Computed values

Crystal; Symmetry; Theory; Enthalpy of formation [eV per atom]
Pt₂CuZn₅ intermetallic; I4/mmm; MACE-MPA-0 (machine-learned potential); -0.35